Compound, Symmetry, System, Functional, Result
Hf₂TiSnC₂O₂, Pm, superlattice with 2/2 periodicity, r²SCAN, density 8.970 g/cm3; average nearest-neighbor distance 2.139 angstrom; unit cell dimension a 6.521 angstrom; unit cell dimension b 3.203 angstrom; c 10.29 angstrom; conventional unit cell angle β 92.89 °
HfMgZn₄, Pmma, superlattice with 2/2 periodicity, GGA-PBE, density 7.751 g/cm3; average nearest-neighbor distance 2.712 angstrom; unit cell dimension a 5.259 angstrom; unit cell dimension b 5.186 angstrom; c 7.296 angstrom; avg. distance from Mg to its 16 NNs 3.095 angstrom
TaGeSi, Fdd2, -, GGA-PBE, density 9.950 g/cm3; average nearest-neighbor distance 2.598 angstrom; unit cell dimension a 4.913 angstrom; unit cell dimension b 8.811 angstrom; c 8.688 angstrom; avg. distance from Ta to its 14 NNs 2.939 angstrom
AlGaAsSb, Pm, superlattice with 2/2 periodicity, LDA, density 4.817 g/cm3; average nearest-neighbor distance 2.490 angstrom; unit cell dimension a 8.319 angstrom; unit cell dimension b 4.153 angstrom; c 11.71 angstrom; conventional unit cell angle β 90.13 °